Calculated properties

* the aqueous cleavage of the Sn-N bond of SnF3-NHSn(OH)3 (a cluster model of the oxidised surface of a nitride of Sn) by H2O2 (keeping its O-O bond), 3 further explicit waters, etchant at 1 mol/L, a path on which the metal first binds the new group: ωB97M-V/C-PCM//B3LYP-D4 (remark: this method missed its lab check; the change with temperature is unreliable; the metal has fewer neighbors than in many solids, so may react far more easily than its film; the metal may hold too few waters; ωB97M-V's barriers on metals are below measured ones; forms with a further bridge, which can be much lower, were left out) log10 of the Eyring rate per bond in s⁻¹ (80 °C, 1 mol/L of etchant) 0.0
* reaction of NH<sub>2</sub>OH, via its O atom, with the SiO<sub>2</sub> cluster model SiF<sub>3</sub>-OSiH<sub>3</sub> that breaks the Si–O bond in aqueous solution, 3 additional explicit H₂O, etchant at 1 mol L⁻¹, associative reaction path: DLPNO-CCSD(T)/CBS//B3LYP-D4 plus ωB97M-V/SMD solvation (remark: this method missed its lab check; the change with temperature is unreliable) log10 of the Eyring rate per bond in s⁻¹ (80 °C, 1 mol/L of etchant) 4.9